Calculated properties

Task: estimate the HSE06 result for AgZnBeAlTe4 (space group P222).
Answer: HSE06 hole complexity factor 0.8, hole mass mh along the lowest-mass direction with the HSE06 hybrid functional 0.30 m₀, HSE06 hole effective mass along the heaviest direction 0.54 m₀, smallest HSE06-calculated vertical energy distance from the hole band to the next band near the VB edge 0.12 eV, assured p-type complexity factor at the HSE06 level 0.8 and assured m*_DOS,h (HSE06) 0.35 m₀

Q: What does HSE06 give for Ag₂MgSnS₄ (space group I4̄)?
A: The HSE06 hole complexity factor is 1.1, the hole mass mh along the lowest-mass direction with the HSE06 hybrid functional is 0.76 m₀, the HSE06 hole effective mass along the heaviest direction is 1.40 m₀, the smallest HSE06-calculated vertical energy distance from the hole band to the next band near the VB edge is 0.16 eV, the assured p-type complexity factor at the HSE06 level is 1.1 and the assured m*_DOS,h (HSE06) is 1.15 m₀.

Q: What does HSE06 give for Mg₂ZnBeTe₄ (space group I4̄2m)?
A: The HSE06 hole complexity factor is 0.9, the hole mass mh along the lowest-mass direction with the HSE06 hybrid functional is 0.60 m₀, the HSE06 hole effective mass along the heaviest direction is 0.80 m₀, the smallest HSE06-calculated vertical energy distance from the hole band to the next band near the VB edge is 0.06 eV, the assured p-type complexity factor at the HSE06 level is 0.9 and the assured m*_DOS,h (HSE06) is 0.59 m₀.

Q: What does HSE06 give for CdBeTe₂ (space group I4̄2d)?
A: The HSE06 hole complexity factor is 1.2, the hole mass mh along the lowest-mass direction with the HSE06 hybrid functional is 0.45 m₀, the HSE06 hole effective mass along the heaviest direction is 0.51 m₀, the smallest HSE06-calculated vertical energy distance from the hole band to the next band near the VB edge is 0.01 eV, the assured p-type complexity factor at the HSE06 level is 1.2 and the assured m*_DOS,h (HSE06) is 0.55 m₀.